Calculated properties

| Crystal | Symmetry | Functional | Energy of mixing from Cs2LaRuO6 and Na2LaRuO6 in the Fm-3m structure [meV/atom] |
|---|---|---|---|
| cubic CsNaLaRuO6 | F-43m | SevenNet-l3i5 (machine-learned potential) | 5.966 |